First-principles data

According to r2SCAN molecular dynamics, one impact of a neutral 4 eV Xe atom on uncovered Pt(111) substrate (incident at 45° from the normal, on a line that passes 1.59 Å from Pt at the top and 1.69 Å from Pt at the top, slab at 0 K, depths below the host's highest atom, negative above it) (remark: one trajectory, not a mean) has an instantaneous slab kinetic energy (t = 431.3 fs) of 0.62 eV and an instantaneous slab kinetic energy (t = 473.3 fs) of 0.46 eV. At the r2SCAN molecular dynamics level, one impact of a neutral 15 eV He atom on uncovered W(100) substrate (incident along the normal, on a line that passes 1.18 Å from W at the top and 1.37 Å from W 1.5 Å below the top, slab at 0 K, depths below the host's highest atom, negative above it) (remark: one trajectory, not a mean) shows an instantaneous slab kinetic energy (t = 16.3 fs) of 0.18 eV, an instantaneous slab kinetic energy (t = 19.5 fs) of 0.27 eV, an instantaneous slab kinetic energy (t = 29 fs) of 0.73 eV, an instantaneous slab kinetic energy (t = 53.7 fs) of 3.29 eV, an instantaneous slab kinetic energy (t = 118.7 fs) of 2.31 eV and an instantaneous slab kinetic energy (t = 177.1 fs) of 2.89 eV. According to r2SCAN molecular dynamics, one impact of a neutral 25 eV Ar atom on chlorinated monoclinic HfO2(-111), with 2.3 terminal Cl and 6.9 bridging Cl per nm² (incident along the normal, aimed at a point 0.1 Å from the highest Hf atom, on a line that passes 0.10 Å from Hf at the top and 1.27 Å from O 1.5 Å below the top, slab at 0 K, depths below the host's highest atom, negative above it) (remark: one trajectory, not a mean) has an instantaneous slab kinetic energy (t = 138.4 fs) of 6.46 eV and an instantaneous slab kinetic energy (t = 222.4 fs) of 5.64 eV. According to r2SCAN molecular dynamics, one impact of a neutral 15 eV Ar atom on Si(100)-(2×1), with one Cl on each dimer atom (incident along the normal, aimed at a point 0.1 Å from the highest Si atom, on a line that passes 0.75 Å from Cl 1.9 Å above the top and 0.10 Å from Si at the top, slab at 0 K, depths below the host's highest atom, negative above it) (remark: one trajectory, not a mean) has an instantaneous slab kinetic energy (t = 58 fs) of 9.75 eV, an instantaneous slab kinetic energy (t = 99.9 fs) of 6.04 eV, an instantaneous slab kinetic energy (t = 183.9 fs) of 3.99 eV, an instantaneous slab kinetic energy (t = 267.9 fs) of 4.94 eV, an instantaneous slab kinetic energy (t = 351.9 fs) of 4.04 eV and an instantaneous slab kinetic energy (t = 435.9 fs) of 3.24 eV. According to r2SCAN molecular dynamics, one impact of a neutral 5 eV Ar atom on C(0001) (graphite) (incident at 45° from the normal, on a line that passes 1.90 Å from C at the top and 1.47 Å from C at the top, slab at 0 K, depths below the host's highest atom, negative above it) (remark: the total energy wasn't well conserved; one trajectory, not a mean) has an instantaneous slab kinetic energy (t = 80.6 fs) of 0.95 eV, an instantaneous slab kinetic energy (t = 98.8 fs) of 0.99 eV, an instantaneous slab kinetic energy (t = 117 fs) of 0.79 eV, an instantaneous slab kinetic energy (t = 135.2 fs) of 0.80 eV, an instantaneous slab kinetic energy (t = 153.3 fs) of 0.98 eV and an instantaneous slab kinetic energy (t = 194.9 fs) of 1.40 eV. According to r2SCAN molecular dynamics, one impact of a neutral 50 eV Ar atom on rearranged amorphous Si3N4 with NH2 and NH groups (incident along the normal, on a line that passes 1.12 Å from N 4.2 Å below the top and 0.41 Å from Si 5.2 Å below the top, slab at 0 K, depths below the host's highest atom, negative above it) (remark: one trajectory, not a mean; a learned potential made the glass) has an instantaneous slab kinetic energy (t = 26.2 fs) of 0.65 eV, an instantaneous slab kinetic energy (t = 31 fs) of 5.13 eV, an instantaneous slab kinetic energy (t = 36.7 fs) of 14.05 eV, an instantaneous slab kinetic energy (t = 59.3 fs) of 15.53 eV, an instantaneous slab kinetic energy (t = 186.7 fs) of 10.18 eV and an instantaneous slab kinetic energy (t = 312.6 fs) of 8.41 eV. According to r2SCAN molecular dynamics, one impact of a neutral 50 eV Ar atom on amorphous SiO2 with free OH at a surface density of 1.4 groups/nm² (incident at 30° from the normal, on a line that passes 1.84 Å from O 1.0 Å below the top and 1.53 Å from O 2.8 Å below the top, slab at 0 K, depths below the host's highest atom, negative above it) (remark: one trajectory, not a mean; a learned potential made the glass) has an instantaneous slab kinetic energy (t = 26.4 fs) of 0.95 eV, an instantaneous slab kinetic energy (t = 30.8 fs) of 1.22 eV, an instantaneous slab kinetic energy (t = 48.3 fs) of 1.74 eV, an instantaneous slab kinetic energy (t = 69.2 fs) of 9.60 eV, an instantaneous slab kinetic energy (t = 80.6 fs) of 10.77 eV and an instantaneous slab kinetic energy (t = 93.1 fs) of 10.42 eV.